Calculated properties

## the reaction Al(N(CH3)2)(C2H5)2* → Al(N(CH3)2)(C2H5)* + C2H5* on D023-ZrAl3(110)
non-spin-polarized r2SCAN+rVV10//rev-vdW-DF2 results
remark: the same calculation in rev-vdW-DF2 missed its lab check; these minima needn't be the lowest
forward reaction barrier relative to the local minimum directly before the TS: 0.253 eV
reverse barrier height measured from the first local minimum past the saddle point: 0.241 eV

## CF_ad → Cad + F_ad on the (111) surface of Pt
non-spin-polarized r2SCAN+rVV10//rev-vdW-DF2 results
remark: the same calculation in rev-vdW-DF2 missed its lab check; these minima needn't be the lowest
forward reaction barrier relative to the local minimum directly before the TS: 1.773 eV
reverse barrier height measured from the first local minimum past the saddle point: 0.429 eV